{"compound": "(2×2)-O_hcp/Ru(0001) at θ_O = 0.25", "system": "Al atom (bonded to 2 C, and to O and Ru of the surface) of intact adsorbed AlHMe2, surface coverage 0.99 nm⁻²", "method": "RPBE ΔSCF on r²SCAN+rVV10 geometries", "remark": "its lab check passed, but had no case like this; partly dissociated, with a bond stretched by over 18%; its calibration, in a metal, may not carry over; at best metastable, as a reacted form is lower", "binding energy Eb of the aluminum 2p3/2 level with respect to the Fermi energy after calibration to one experimental line [eV]": 72.65}
{"compound": "Al2O3(0001) (α phase, clean surface)", "system": "surface Al atom (bonded to 3 O, and to S of the adsorbate; 0.3 Å above the adsorbate-free surface's top heavy atom) beside intact adsorbed MeSH, surface coverage 0.73 nm⁻²", "method": "PBEsol ΔSCF on r²SCAN+rVV10 geometries", "remark": "its lab check passed, but had no case like this; its calibration, in a metal, may not carry over", "Al 2p3/2 core-level binding energy (CLBE, from the surface's pre-adsorption vacuum level, aligned to one measured peak) [eV]": 78.31}
{"compound": "bare RuAl(110) surface", "system": "surface Al atom (bonded to 6 Ru and 2 Al, and to O of the adsorbate; level with the adsorbate-free surface's top heavy atom; one of 2 alike) beside reacted H2O2 (split into 2 × OH (on Al and Ru)), surface coverage 1.00 nm⁻²", "method": "PBEsol ΔSCF on r²SCAN+rVV10 geometries", "remark": "its lab check passed, but had no case like this; its calibration, in a metal, may not carry over; other products may be lower", "binding energy Eb of the aluminum 2p3/2 level with respect to the Fermi energy after calibration to one experimental line [eV]": 72.34}
{"compound": "Mo(110)-(2×1) with 0.5 ML of O in threefold hollow sites", "system": "Al atom (in C2H6Al; bonded to 2 C, and to 2 O of the surface) of reacted AlMe3 (split into C2H6Al (on O) and CH3 (on Mo)), surface coverage 0.89 nm⁻²", "method": "PBEsol ΔSCF on r²SCAN+rVV10 geometries", "remark": "its lab check passed, but had no case like this; its calibration, in a metal, may not carry over; other products may be lower", "binding energy Eb of the aluminum 2p3/2 level with respect to the Fermi energy after calibration to one experimental line [eV]": 73.09}
{"compound": "(101)-oriented α-cristobalite SiO2 with a single-silanol surface concentration of 4.9 × 10¹⁴ cm⁻²", "system": "Al atom (in C12H31AlN3; bonded to 3 N, and to O of the surface) of reacted Al(NEt2)3 (turned into C12H31AlN3 (with H from the slab, on O)), surface coverage 0.61 nm⁻²", "method": "PBEsol ΔSCF on r²SCAN+rVV10 geometries", "remark": "its lab check passed, but had no case like this; its calibration, in a metal, may not carry over; other products may be lower", "Al 2p3/2 core-level binding energy (CLBE, from the surface's pre-adsorption vacuum level, aligned to one measured peak) [eV]": 78.95}
{"compound": "bare AlN(10-10)", "system": "surface Al atom (bonded to 3 N, and to O of the adsorbate; level with the adsorbate-free surface's top heavy atom; one of 2 alike) beside reacted HCOOH (split into CHO2 (on Al) and H (on N)), coverage 1.08 per nm²", "method": "r²SCAN ΔSCF on r²SCAN+rVV10 geometries", "remark": "its lab check passed, but had no case like this; its calibration, in a metal, may not carry over; other products may be lower", "Al 2p3/2 core-level binding energy (CLBE, from the surface's pre-adsorption vacuum level, aligned to one measured peak) [eV]": 77.95}
{"compound": "clean Al(111)", "system": "surface Al atom (bonded to 9 Al, and to O of the adsorbate; 0.3 Å above the adsorbate-free surface's top heavy atom) beside intact adsorbed MeOH, surface coverage 0.91 nm⁻²", "method": "RPBE ΔSCF on r²SCAN+rVV10 geometries", "remark": "its lab check passed, but had no case like this", "binding energy Eb of the aluminum 2p3/2 level with respect to the Fermi energy after calibration to one experimental line [eV]": 73.18, "Al 2p3/2 BE shift from the substrate signal [eV]": 0.54}
{"compound": "bare NiAl(110) surface", "system": "surface Al atom (bonded to 6 Ni and 4 Al, and to O of the adsorbate; 0.1 Å above the adsorbate-free surface's top heavy atom; one of 2 alike) beside intact adsorbed W(CO)6, surface coverage 1.08 nm⁻²", "method": "PBEsol ΔSCF on r²SCAN+rVV10 geometries", "remark": "its lab check passed, but had no case like this; its calibration, in a metal, may not carry over; at best metastable, as a reacted form is lower", "binding energy Eb of the aluminum 2p3/2 level with respect to the Fermi energy after calibration to one experimental line [eV]": 72.99}
{"compound": "bare a-InGaZnO4", "system": "Al atom (in CH3AlCl; bonded to C and Cl, and to 2 O of the surface) of reacted AlMe2Cl (split into CH3AlCl (on O) and CH3 (on O)), surface coverage 0.86 nm⁻²", "method": "r²SCAN ΔSCF on r²SCAN+rVV10 geometries", "remark": "its lab check passed, but had no case like this; one small patch, and a learned potential made the glass; its calibration, in a metal, may not carry over; other products may be lower", "Al 2p3/2 core-level binding energy (CLBE, from the surface's pre-adsorption vacuum level, aligned to one measured peak) [eV]": 79.76}
{"compound": "pristine monoclinic HfO2(-111)", "system": "Al atom (bonded to 3 C, and to O of the surface) of intact adsorbed AlEt3, surface coverage 0.76 nm⁻²", "method": "HSE06 ΔSCF on r²SCAN+rVV10 geometries", "remark": "its lab check passed, but had no case like this; its calibration, in a metal, may not carry over", "Al 2p3/2 core-level binding energy (CLBE, from the surface's pre-adsorption vacuum level, aligned to one measured peak) [eV]": 77.31}
{"compound": "gaseous aluminium monochloride (AlCl)", "system": "Al atom (bonded to Cl), free gas-phase molecule", "method": "RPBE ΔSCF on r²SCAN+rVV10 geometries", "remark": "its lab check passed, but lacked some of these elements; its calibration, in a metal, may not carry over", "Al 2p3/2 XPS binding energy on the vacuum scale with single-line experimental calibration [eV]": 81.82}
{"compound": "clean Cu(111)", "system": "Al atom (bonded to F and 2 C, and to 2 Cu of the surface) of intact adsorbed AlMe2F, surface coverage 1.14 nm⁻²", "method": "RPBE ΔSCF on r²SCAN+rVV10 geometries", "remark": "its lab check passed, but had no case like this; its calibration, in a metal, may not carry over", "binding energy Eb of the aluminum 2p3/2 level with respect to the Fermi energy after calibration to one experimental line [eV]": 72.58}
{"compound": "gaseous tris(acetylacetonato)aluminium (Al(acac)3)", "system": "Al atom (bonded to 6 O), free gas-phase molecule", "method": "RPBE ΔSCF on r²SCAN+rVV10 geometries", "remark": "its lab check passed, but lacked some of these elements; its calibration, in a metal, may not carry over", "Al 2p3/2 XPS binding energy on the vacuum scale with single-line experimental calibration [eV]": 79.08}